First-principles data

* LuH2 [No. 139], with -2% equibiaxial strain applied parallel to (001): PBEsol lattice constant a 3.439 Å, lattice constant c 5.038 Å
* WMo3N4 [No. 164]: LDA lattice constant a 2.820 Å, lattice constant c 11.31 Å